[r2SCAN, harmonic] KLa6O9 (R-3m): r2SCAN frequency of the lowest optical mode at Γ (negative values denote imaginary frequencies) = 31 cm-1, highest optical phonon frequency at the Gamma point calculated with r2SCAN without LO/TO splitting = 505 cm-1, lowest wavenumber of the cell-doubling phonons calculated with r2SCAN (negative if imaginary) = 11 cm-1, maximum phonon energy ħω_max (r²SCAN) = 532 cm-1